Simulation summary

Compound  Case  Functional  Remark  Result
amorphous InGaZnO4 of low density (5.53 g/cm³)  In atom (neighbours O at 2.07, 2.10, 2.15, 2.16, 2.23 and 2.53 Å; nearest metal Ga at 2.96 Å; 4.64 Å from the defect) at an O vacancy (charge +1; the missing O was bonded to 2 In and 1 Ga; nearest metals In at 1.9 Å, In at 2.2 Å, Ga at 2.9 Å, Ga at 3.2 Å and Zn at 3.2 Å)  LAK on r2SCAN geometries  a learned potential made the glass; this form is never the stable one in HSE06  l = 0 component of the spin population in the atom's PAW augmentation sphere 0.002 electrons; atomic p spin population (PAW sphere) 0.001 electrons; d-orbital spin population in the atom's PAW sphere 0.001 electrons
zircon-type HfSiO4  oxygen–silicon divacancy (V(O)–V(Si)), charge -1, spin 1/2, about C1 symmetry, nucleus: Hf with 8 O at 1.99 to 2.41 Å, 2.13 Å from the atom with the most spin  HSE06  this charge is never the stable one  local spin population from Voronoi analysis -0.006 electrons; d-orbital spin population in the atom's PAW sphere -0.007 electrons
a-InGaO (In:Ga = 1:1)  O atom (bonded to 2 In and 2 Ga; 3.37 Å from the defect) at an O vacancy (charge 0; the missing O was bonded to 1 In and 2 Ga; nearest metals Ga at 1.6 Å, In at 1.6 Å, Ga at 2.7 Å, Ga at 3.0 Å and In at 3.2 Å)  LAK on r2SCAN geometries  such values missed their lab check; a learned potential made the glass  ¹⁷O quadrupole coupling C_Q (eQV_zz/h) 2.31 MHz
reaction Co(EtCp)2(g) + 2 SiH2I2(g) → CoSi2(s) + 2 cyclo[C(CHCH3)CHCHCHCH](g) + H2(g) + 4 HI(g)  -  ωB97M(2) with measured sublimation enthalpies and rev-vdW-DF2's formation energy of the solid  the same calculation in ωB97M-V missed its lab check  reaction enthalpy ΔH at T = 298 K 4.18 eV
dissociation of adsorbed CH3CH2CH2 into CH3CHCH2* and H* on Si-terminated NbSi2(10-12)  -  harmonic transition-state theory on optB88-vdW//rev-vdW-DF2  the same calculation in rev-vdW-DF2 missed its lab check on barriers  base-10 logarithm of the forward reaction rate constant in s⁻¹ at 200 °C -1.5; base-10 logarithm of the forward reaction rate constant in s⁻¹ at 300 °C 1.0; base-10 logarithm of the forward reaction rate constant in s⁻¹ at 400 °C 2.8; log₁₀(k_−1/s⁻¹), reverse step, per site with θ = 1 for each reacting adsorbate, T = 300 °C 2.9
m-phase HfO2 with P21/c symmetry  clamped to the polar phase's (001) plane at +3% biaxial strain, in its own lowest orientation  LDA  not checked against measurements  shortest cell edge in the pseudocubic setting 5.030 Å; intermediate axis length of the pseudocubic unit cell 5.127 Å; longest cell edge in the pseudocubic setting 5.338 Å
amorphous SiO2 with 4.1 OH per nm²  C atom (in C2H2; bonded to H and C, and to O of the surface) of reacted C2H2 (inserted into a surface Si-O bond), coverage 0.69 per nm²  PBEsol ΔSCF on r2SCAN+rVV10 geometries  not checked against measurements; one small patch, and a learned potential made the glass; the surface is metastable, as it has a lower form; other products may be lower  C 1s CLS vs. gaseous C2H2 (C site bonded to H and C) 1.00 eV
bare copper(111)  H2O adsorbed on a full inhibitor layer of pyrrole (bound by pyrrole → C4H4N* + ½ H2; 4.0 per nm²), 1.48 nm² cell  r2SCAN+rVV10  this method missed its lab check on layers' densities and losses; includes a rearrangement of the surface  molecular E_ads, negative for exothermic adsorption -0.51 eV
clean Si(100)-p(2×2) with buckled dimers  recoil ejection of Si from the surface, kick 50° from the outward normal at a random open azimuth to the Si atom, which has 3 Si-Si bonds to the surface and is outermost, 1.18 nm² cell at 0 K  r2SCAN molecular dynamics  not checked against measurements  outward kinetic energy of escaped silicon (estimated, 14.27 eV recoil) 0.04 eV
substitutional Mo on the Ta site in amorphous Ta50N32O18  mean over sites  r²SCAN  not checked against measurements; a learned potential made the glass  E_f of the substitutional defect relative to bulk Mo and bulk Ta 0.75 eV
the aqueous equilibrium [Cu(H2O)6]²⁺ + C10H12N2O8⁴⁻ ⇌ [Cu(C10H12N2O8)]²⁻ + 6 H2O  ligand, in any protonation state: ethylenediaminetetraacetate  LC-ωPBE-D3(BJ)/SMD//B3LYP-D4 with no outer waters  the same calculation in ωB97M-V/SMD missed its lab check; the method's mean absolute error on like measurements is 8.8 log units  decadic logarithm of the complexation constant at 25 °C 53.7
the gas-phase ion-pair formation e⁻ + AlH(PH3) → AlH⁻ + PH3⁺ + e⁻  -  ωB97M-V//ωB97X-D3(BJ)  not checked against measurements  thermodynamic threshold energy at 0 K 9.99 eV
Pca2₁ HfO2 with 6.25% Co on cation sites, compensated by vacancies on 3.12% of O sites  stress-free, one quasi-random Hf30Co2O62 cell, lowest unconstrained path found for polarization reversal in 32 formula units  HSE06 on r2SCAN+rVV10 geometries  not checked against measurements  polarization reversal barrier 42.5 meV per formula unit
gas-phase reaction SiH3(nPr) → SiH3 + nPr  -  r2SCAN-D4//PBE0-D3(BJ)  -  bond dissociation enthalpy at 298 K 323.0 kJ mol⁻¹
reconstructed fluorinated monoclinic ZrO2(-111) surface bearing F, after adsorption of 6.0 HF/nm²  removal of one surface atom as H2O(g), 1.33 nm² cell  rev-vdW-DF2//r2SCAN+rVV10  not checked against measurements; a rebuilt layer, which a real surface needn't reach; an upper bound  energy of removal at the most favourable site found, using surface ligands where any are needed 1.49 eV
a single Cu adatom on Ru(0001) with Zn in a quarter of its top layer  -  r2SCAN+rVV10  this method missed its lab check on metal adatoms; the slab's magnetism may be an artefact; the added element's arrangement is assumed  adatom adsorption energy, E_ads = E(slab+atom) − E(slab) − E(atom) -3.532 eV